Simulation summary

Calculations on trigonal In2S (P-3m1, no. 164) with DFT-r2SCAN yield a minimum optical phonon frequency ω_min at the Γ point (imaginary modes negative) of 78.48 cm-1.
Calculations on Ag3SbS2Te2 (C2) with DFT-r2SCAN yield a mean separation ⟨d⟩ between tellurium and its 4 closest neighbors of 2.794 Å.
Calculations on OsPt2 (P-3m1) with DFT-PBEsol yield a minimum optical phonon frequency ω_min at the Γ point (imaginary modes negative) of 80.15 cm-1, a phonon-limited basal-plane resistivity at room temperature of 10.13 μΩ·cm, a phonon-induced electrical resistivity in the c direction at room temperature of 14.03 μΩ·cm, an electron-phonon coupling strength λ of 0.589 and an electronic MFP λe (T = 300 K) of 5.449 nm.
With DFT-PBEsol, we obtain for orthorhombic KLiCu2Br4 (I222, no. 23) (remark: without LO-TO splitting) a highest Γ-point phonon frequency of 304 cm-1.